{"compound": "W(110), with half a layer of O in threefold hollows (2×1), after adsorbing 14.2 Cl per nm²", "system": "1.13 nm² cell", "method": "r²SCAN+rVV10", "remark": "a rebuilt layer, which a real surface needn't reach; from a provisional projection", "mean ICOHP of the intact back bonds to O, W before the modification (lifted surface W bonded to 4 Cl of the added atoms) [eV]": -2.79, "mean ICOHP of the intact back bonds to O, W after the modification (lifted surface W bonded to 4 Cl of the added atoms) [eV]": -2.30}